Simulation summary

r2SCAN-D4//ωB97X-D3(BJ) run on reaction of Sn(CH3)2I2 with HI to form Sn(CH3)I3 and CH4 in the gas phase (remark: the same calculation in ωB97M-V missed its lab check on activation energies) finished: activation enthalpy at 298 K (from separated reactants, singlet path) = 94.0 kJ/mol